Simulation summary

compound	space group	system	lab value	functional	remark	result
Pt₂WTiSi₄	P4/mmm, no. 123	-	-	PBEsol+DMFT	-	largest lasting moment of a d shell in the paramagnet 0.160 μB; largest instantaneous moment of a d shell 1.636 μB
Ga₂SrB₂O₇	R32, no. 155	Al_B defect, 1 out of 8	-	r2SCAN+rVV10	doubtful: it includes the strain energy of another functional's geometry	substitution energy 0.30 eV
Au₃Pt₅Ti	Imm2, no. 44	-	-	HISS	doubtful: it includes the strain energy of another functional's geometry	energy of mixing from TiPt8 and TiAu8 in the I4/mmm structure -1.098 meV/atom
Al₂CuRu₃(10-10) slab	P-3m1, no. 164	slab thickness = 3.6 Å	-	DFT-PBEsol	-	surface energy 2.66 J/m²
Al₃CoTa₂	R-3m, no. 166	Ti_Ta defect, 1 out of 8	-	DFT-PBEsol	-	substitution energy 0.01 eV
GaIn₃Co₈Fe₄	Pm-3m, no. 221	-	-	PET-OMat-S (machine-learned potential)	-	transverse speed of sound in a polycrystal 2.697 km/s; elastic Debye temperature 383.6 K
AlAuTa₂(110) slab	P4/mmm, no. 123	slab thickness = 8.1 Å	-	DFT (LDA)	-	computed band gap 0.00 eV
corundum-type V2O3	R-3c	Pb substituting for V, 1 in 16	-	DFT-r2SCAN	-	density of states within about 0.4 eV of the Fermi level 0.411 states/eV per atom; spin polarisation near the Fermi level 99.54 %; largest spin moment on one atom 1.725 μB
Sn2PtS5Se	Cm	-	-	PET-MAD-S 1.6+D3(BJ) (machine-learned potential)	-	formation energy -0.57 eV per atom
AuSrSbSe₃	P2₁/m, no. 11	-	-	DFT-HSE06	-	computed band gap 0.00 eV
Cd₂RbCsSb₂	P4mm, no. 99	Te_Sb defect (site 1 of 2), 1 out of 8	-	DFT-r2SCAN	-	lattice constant a 5.054 Å; lattice constant c 8.621 Å; mean distance from the doped site to its 4 nearest neighbours 3.173 Å; change in volume per atom 1.820 %
SnInAu	P6₃mc, no. 186	-	-	optB86b-vdW	-	density of states within about 0.4 eV of the Fermi level 0.417 states/eV per atom
TaYGe	I4/mmm, no. 139	neutral V_Ta defect, vs. pure elements, 30 atoms/cell	-	DFT-HSE06	doubtful: it includes the strain energy of another functional's geometry	formation energy 2.30 eV
strontium titanium oxide(11-20) slab	R-3, no. 148	slab thickness = 5.4 Å	bulk SrTiO3 (Pm-3m): band gap = 3.2 eV (298 K)	HISS	-	computed band gap 5.90 eV
Cr8C7P	C2	-	-	mBEEF	doubtful: it includes the strain energy of another functional's geometry	formation energy 0.54 eV per atom
Fe2Ir	Cmcm	(010) surface, 13.2 Å film	-	DFT-PBEsol	not the ground state; doubtful	density of states within about 0.2 eV of the Fermi level 1.256 states/eV per atom; spin polarisation near the Fermi level -10.56 %; largest spin moment on one atom 2.352 μB
Ga₂TiHf₂(100) slab	P4/mbm, no. 127	slab thickness = 10.4 Å	-	DFT-PBEsol	-	work function 3.99 eV
Fe₃MnB₄	Pc, no. 7	-	-	MACE-MPA-0 (machine-learned potential)	-	shear modulus (Hill average) 180.7 GPa; Young's modulus (Hill average) 426.3 GPa; highest zone-centre vibration of the computed cell 743.7 cm⁻¹; energy of mixing from MnB and FeB in the I41/amd structure 9.216 meV/atom; Poisson's ratio (Hill average) 0.179; longitudinal speed of sound in a polycrystal 8.060 km/s
SiC	P3m1	-	SiC (phase not stated): band gap = 2.86 eV (single crystal, 300 K, optical absorption)	DFT-HSE06	-	computed widest gap near the Fermi level 2.666 eV; computed gap between filled and empty levels 2.666 eV
SnFeRuZr(110) slab	F-43m, no. 216	slab thickness = 4.4 Å	-	DFT-PBEsol	-	work function 3.92 eV
PtSCl2	P-1	-	-	rev-vdW-DF2	-	shear modulus (Hill average) 11.94 GPa; Young's modulus (Hill average) 30.20 GPa; Poisson's ratio (Hill average) 0.265
plutonium(III) hydride	P6₃/mmc, no. 194	Y_Pu defect, 1 out of 6	-	MS1	not the ground state; doubtful: it includes the strain energy of another functional's geometry	substitution energy -1.21 eV
IrLaMgGe₂(100) slab	I-4m2, no. 119	slab thickness = 8.3 Å	-	DFT-PBEsol	-	surface energy 1.31 J/m²
NbHg₂F₆(10-10) slab	P-31m, no. 162	slab thickness = 13.0 Å	-	DFT-r2SCAN	-	work function 6.41 eV